Computed values

At the r2SCAN, from the elastic constants level, tetragonal AlGaCo₄U₄ in No. 83 shows a longitudinal elastic wave velocity of the polycrystalline aggregate of 3.53 km/s, a polycrystalline transverse sound velocity of 1.63 km/s and a Debye characteristic temperature from elastic data of 209 K.
According to r2SCAN+rVV10, from the elastic constants, chalcopyrite zinc tin nitride in No. 122 has a longitudinal elastic wave velocity of the polycrystalline aggregate of 6.09 km/s, a polycrystalline transverse sound velocity of 3.22 km/s and a Debye characteristic temperature from elastic data of 443 K.
At the r2SCAN, from the elastic constants level, cubic rubidium hexachloroplumbate in No. 225 shows a longitudinal elastic wave velocity of the polycrystalline aggregate of 2.56 km/s, a polycrystalline transverse sound velocity of 1.42 km/s and a Debye characteristic temperature from elastic data of 150 K.
According to r2SCAN, from the elastic constants, orthorhombic LaYO3 in Pnma has a longitudinal elastic wave velocity of the polycrystalline aggregate of 6.21 km/s, a polycrystalline transverse sound velocity of 3.29 km/s and a Debye characteristic temperature from elastic data of 441 K.
At the r2SCAN, from the elastic constants level, rhombohedral Be₃La₇B₃₉ in No. 146 shows a longitudinal elastic wave velocity of the polycrystalline aggregate of 8.51 km/s, a polycrystalline transverse sound velocity of 5.20 km/s and a Debye characteristic temperature from elastic data of 759 K.